First-principles data

According to HSE06 ΔSCF on r2SCAN geometries, an In atom (neighbours O at 2.07, 2.14, 2.17 and 2.30 Å; H at 1.82 Å; nearest metal Ga at 2.96 Å; 1.82 Å from the defect) at an O vacancy holding one H (charge +1; as H on metal; the missing O was bonded to 2 In and 1 Ga; nearest metals In at 2.1 Å, In at 2.2 Å, Ga at 2.9 Å, Zn at 3.8 Å and Zn at 4.1 Å) in InGaZnO4 (amorphous, low density, 5.53 g/cm³) (remark: not checked against measurements; a learned potential made the glass; without the cell's charged background, about 0.2 eV higher per unit of positive charge) has a core-level In 3d binding-energy shift (relative to its element's mean in the defect-free film) of 0.60 eV.